DFT results

compound, functional, remark, result
substitutional Na on the Mo site in freestanding 2H-MoS2 monolayer, HSE06 hybrid DFT, not checked against measurements, "formation energy for q = 0, chemical potentials from bcc Na and bcc Mo 6.41 eV"
substitutional Nb on the W site in freestanding 2H-WS2 monolayer, HSE06 hybrid DFT, not checked against measurements, "formation energy for q = 0, chemical potentials from bcc Nb and bcc W -0.55 eV"
pair of oxygen atoms replacing neighboring selenium atoms on opposite faces of a free-standing 2H-phase WSe2 monolayer, r2SCAN+rVV10, not checked against measurements, neutral-state formation energy with gaseous O2 and solid selenium as the reference phases -3.75 eV
O on Te's site beside a vacancy of Te across the layer in free-standing monolayer 2H-MoTe2, HSE06 hybrid DFT, not checked against measurements, neutral-state formation energy with gaseous O2 and solid tellurium as the reference phases 0.66 eV
substitutional I on the S site in freestanding 1T-HfS2 monolayer, HSE06 hybrid DFT, depends on the cell's size; not checked against measurements, E_form of the neutral defect relative to elemental solid I and α-S 1.28 eV
substitutional In on the Mo site in freestanding 2H-MoSe2 monolayer, HSE06 hybrid DFT, "a lower bound, as the guest's own compounds aren't counted; not checked against measurements", "neutral defect formation energy under Mo-rich conditions, with μ_In referenced to solid In 4.50 eV; neutral defect formation energy under Se-rich conditions, with μ_In referenced to solid In 2.19 eV"
Sn on B's site beside Cl on N's site in free-standing monolayer h-BN, HSE06 hybrid DFT, "depends on the cell's size; a lower bound, as the guest's own compounds aren't counted; not checked against measurements", "formation energy when neutral (B-rich, with Sn from α-Sn and Cl from Cl2 gas) 4.39 eV; formation energy when neutral (N-rich, with Sn from α-Sn and Cl from Cl2 gas) 4.39 eV"